Calculated properties

compound & space group & case & method & Em (H_i, lowest-barrier path, MLIP) [eV] \\
\hline
CrVO4-type VPO4 & - & ion: H, by: interstitial, directions: 1 & a learned potential (on structures that it relaxed and DFT didn't) & 0.115 \\
Ge2SbTe4 & C2/m & ion: H, by: interstitial, directions: 1 & a learned potential (on structures that it relaxed and DFT didn't) & 0.19 \\
TbAgAl2 & Cmcm & ion: H, by: interstitial, directions: 1 & a learned potential (on structures that it relaxed and DFT didn't) & 0.63 \\
Sc3VO6 & #148 & ion: H, by: interstitial, directions: 1 & a learned potential (on structures that it relaxed and DFT didn't) & 0.756 \\
Pd6B & #15 & ion: H, by: interstitial, directions: 1 & a learned potential (on structures that it relaxed and DFT didn't) & 0.15 \\